Task: estimate the r²SCAN result for Zn2GaAl2 [C2/m].
Answer: plasma frequency 9.84 eV, root-mean-square Fermi velocity 12.9 ×10⁵ m/s, resistivity–mean free path product (ρλ) 6.97 ×10⁻¹⁶ Ω m², lowest plasma frequency ωp 8.65 eV, ħω_p (max) 10.69 eV and resistivity–mean free path product along the best axis 6.19 ×10⁻¹⁶ Ω m²

Task: estimate the r²SCAN result for Mn2NiCuSb2 [R3m].
Answer: plasma frequency 4.72 eV, root-mean-square Fermi velocity 9.64 ×10⁵ m/s, resistivity–mean free path product (ρλ) 21.6 ×10⁻¹⁶ Ω m², lowest plasma frequency ωp 4.71 eV, ħω_p (max) 4.73 eV and resistivity–mean free path product along the best axis 21.1 ×10⁻¹⁶ Ω m²

Q: What does r²SCAN give for HfTaMn4 [P-6m2]?
A: The plasma frequency is 1.54 eV, the root-mean-square Fermi velocity is 1.63 ×10⁵ m/s, the resistivity–mean free path product (ρλ) is 37.5 ×10⁻¹⁶ Ω m², the lowest plasma frequency ωp is 1.13 eV, the ħω_p (max) is 2.13 eV and the resistivity–mean free path product along the best axis is 20.1 ×10⁻¹⁶ Ω m².

Q: What does r²SCAN give for CoRuIr [Cmcm]?
A: The plasma frequency is 4.36 eV, the root-mean-square Fermi velocity is 2.98 ×10⁵ m/s, the resistivity–mean free path product (ρλ) is 8.74 ×10⁻¹⁶ Ω m², the lowest plasma frequency ωp is 2.78 eV, the ħω_p (max) is 5.13 eV and the resistivity–mean free path product along the best axis is 6.59 ×10⁻¹⁶ Ω m².